Within r²SCAN, AuNi2Sc3 (#123) is found to have a wavelength (dip in reflectance) of 570 nm and a reflectance (dip in reflectance) of 32 %.
Within r²SCAN, ZnPtRhTi (#216) is found to have a wavelength (dip in reflectance) of 560 nm and a reflectance (dip in reflectance) of 42 %.
L10 NiCo was studied in r²SCAN, where its wavelength (dip in reflectance) equals 600 nm and its reflectance (dip in reflectance) equals 62 %.
AgPt5Sc6 (#71) was studied in r²SCAN, where its wavelength (dip in reflectance) equals 430 nm and its reflectance (dip in reflectance) equals 18 %.
CaMgInGa (F-43m) was studied in r²SCAN, where its wavelength (dip in reflectance) equals 420 nm and its reflectance (dip in reflectance) equals 42 %.
BaAu2SnSi (P4/nmm) was studied in r²SCAN, where its wavelength (dip in reflectance) equals 620 nm and its reflectance (dip in reflectance) equals 46 %.
MgCuGa (P-62m) was studied in r²SCAN, where its wavelength (dip in reflectance) equals 640 nm and its reflectance (dip in reflectance) equals 62 %.
GaFe3 (#139) was studied in r²SCAN, where its wavelength (dip in reflectance) equals 460 nm and its reflectance (dip in reflectance) equals 50 %.
CoCuZnGa (P4mm) was studied in r²SCAN, where its wavelength (dip in reflectance) equals 540 nm and its reflectance (dip in reflectance) equals 45 %.
Within r²SCAN, V2MoMn3 (P4/mmm) is found to have a wavelength (dip in reflectance) of 520 nm and a reflectance (dip in reflectance) of 48 %.
Within r²SCAN, Zn4Ag2Y (#139) is found to have a wavelength (dip in reflectance) of 470 nm and a reflectance (dip in reflectance) of 53 %.
Within r²SCAN, PtPd4Sc (#65) is found to have a wavelength (dip in reflectance) of 600 nm and a reflectance (dip in reflectance) of 53 %.